CaF2 in Fm-3m, vacancy on the Ca sublattice paired with the F self-interstitial, charge state -1, C_3v symmetry by PBEsol at r2SCAN's lattice (remark: the structure may be metastable in r2SCAN) → F–F bond length at the defect 1.416 Å